crystal & system & method & remark & energy of the transition state relative to the gas-phase reactant [eV] \\
\hline
decomposition of adsorbed HCOOH to adsorbed HCO and adsorbed OH on Mo(110) with 6.2 preadsorbed O atoms per nm² & in-plane cell area 1.12 nm² & RPBE//rev-vdW-DF2 & the layer rearranges into a higher form than its reference, and a lower one may exist; any barrier to entering the layer is left out & 0.13 \\
decomposition of surface-bound IrF$_{6}$ to surface-bound IrF$_{5}$ and F on Ir(211) with 7.3 coadsorbed NH per nm² & in-plane cell area 1.09 nm² & optB88-vdW//rev-vdW-DF2 & the same calculation in rev-vdW-DF2 missed its lab check on clean surfaces' barriers; the layer rearranges into a higher form than its reference, and a lower one may exist & -2.55 \\
decomposition of surface-bound CH$_{3}$CH$_{2}$I to surface-bound CH$_{2}$CH$_{2}$I and H on Rh(111) with 3.0 coadsorbed CH$_{2}$CHCH$_{2}$ per nm² & in-plane cell area 1.01 nm² & r²SCAN+rVV10//rev-vdW-DF2 & the same calculation in rev-vdW-DF2 missed its lab check on clean surfaces' barriers; any barrier to entering the layer is left out; the slab's lower magnetic state isn't used & -0.24 \\
Ru(acac)2(CO)$_{2}$* → Ru(CH$_{3}$C(O)CHC(CH$_{2}$)O)(acac)(CO)$_{2}$* + H* (acac = acetylacetonate) on Ru(0001) with a preadsorbed NH layer of 5.7 per nm² & 1.59 nm² cell, acac: acetylacetonate & optB88-vdW//rev-vdW-DF2 & the same calculation in rev-vdW-DF2 missed its lab check on clean surfaces' barriers; any barrier to entering the layer is left out & -2.03 \\